DFT results

[ωB97M-V/SMD//B3LYP-D4] aqueous cleavage of the Si-O bond of Si(CH(CH3)2)(OH)2-OSiH3 (a cluster model of a low-k film or a silane's monolayer) by water (helped by H3PO4), 3 additional explicit water molecules, 1 M etchant, associative mechanism (remark: this method missed its lab check): Gibbs energy of the product complex relative to the separated reactants (25 °C) = 38.2 kJ/mol
[r2SCAN+rVV10] BN (boron nitride) (P6_3/mmc), layered hexagonal, shear on the (10-10) plane toward [-12-10], all other stress components held at zero (remark: past the first instability in r2SCAN+rVV10): true shear stress (at 3.5% shear strain) = 12.7 GPa, true shear stress (at 7% shear strain) = 25.2 GPa, true shear stress (at 10.5% shear strain) = 37.4 GPa, true shear stress (at 14% shear strain) = 48.9 GPa, true shear stress (at 17.5% shear strain) = 59.7 GPa, true shear stress (at 21% shear strain) = 69.4 GPa